{"compound": "AgInSn2", "space_group": "Pmm2", "method": "optB88-vdW", "remark": "doubtful", "electronic density of states near the Fermi level (within about 0.2 eV) [states/eV per atom]": 0.373}
{"compound": "trigonal ordered RuSi0.5Ge1.5", "space_group": "P3m1, #156", "method": "HSEsol+SOC", "electronic density of states near the Fermi level (within about 0.2 eV) [states/eV per atom]": 0.352}
{"compound": "trigonal HfV3Ga2N2", "space_group": "P3m1, #156", "method": "DFT-PBEsol", "electronic density of states near the Fermi level (within about 0.2 eV) [states/eV per atom]": 0.697, "isotropic shear modulus μ (Hill approximation) [GPa]": 108.1, "E_Hill [GPa]": 271.0, "C11 [GPa]": 304.6, "C12 [GPa]": 97.90, "C13 [GPa]": 136.7}
{"compound": "rhombohedral MnFe2Co", "space_group": "R-3m, #166", "method": "optB88-vdW", "electronic density of states near the Fermi level (within about 0.2 eV) [states/eV per atom]": 1.344, "avg. Fermi velocity vF [10⁵ m/s]": 2.244, "spin polarization near the Fermi level [%]": -3.02, "max. atomic spin moment ms [μB]": 2.631}
{"compound": "trigonal MgYGaGe2", "space_group": "P3m1, #156", "method": "DFT-HSE06", "electronic density of states near the Fermi level (within about 0.2 eV) [states/eV per atom]": 0.104, "isotropic shear modulus μ (Hill approximation) [GPa]": 45.73, "E_Hill [GPa]": 112.0, "C11 [GPa]": 130.8, "C12 [GPa]": 40.30, "C13 [GPa]": 37.41}
{"compound": "Ti3TaZn2", "space_group": "P-3m1", "system": "on the lattice of Ti3TaSn2", "method": "WC", "electronic density of states near the Fermi level (within about 0.2 eV) [states/eV per atom]": 1.445}
{"compound": "rhombohedral ordered Sn0.5Ge0.125Si0.375", "space_group": "R3m, #160", "system": "+4.5% shear strain between [1-100] and [0001]", "method": "SCAN+rVV10", "remark": "doubtful", "electronic density of states near the Fermi level (within about 0.2 eV) [states/eV per atom]": 0.192}
{"compound": "rhombohedral Ti2AlC", "space_group": "R3m, #160", "method": "MS2", "electronic density of states near the Fermi level (within about 0.2 eV) [states/eV per atom]": 0.352, "avg. Fermi velocity vF [10⁵ m/s]": 4.154, "E − E(P63/mmc) [meV/atom]": 32.09}
{"compound": "trigonal MoPt2Au2", "space_group": "P-3m1, #164", "method": "LAK", "electronic density of states near the Fermi level (within about 0.2 eV) [states/eV per atom]": 0.755}
{"compound": "orthorhombic La2InSi2", "space_group": "Immm, #71", "method": "DFT-PBEsol", "electronic density of states near the Fermi level (within about 0.2 eV) [states/eV per atom]": 0.686, "isotropic shear modulus μ (Hill approximation) [GPa]": 43.60, "E_Hill [GPa]": 108.8, "directionally averaged bare plasma frequency [eV]": 3.387, "ρ0λ averaged over transport directions [10⁻¹⁶ Ω m²]": 20.34, "ν_VRH": 0.248}
{"compound": "orthorhombic TiMoC", "space_group": "Pmn2_1, #31", "method": "DFT (LDA)", "electronic density of states near the Fermi level (within about 0.2 eV) [states/eV per atom]": 0.403}
{"compound": "monoclinic Sn2TiSe4Te2", "space_group": "C2/m, #12", "system": "at 6 GPa", "method": "rVV10", "electronic density of states near the Fermi level (within about 0.2 eV) [states/eV per atom]": 0.417}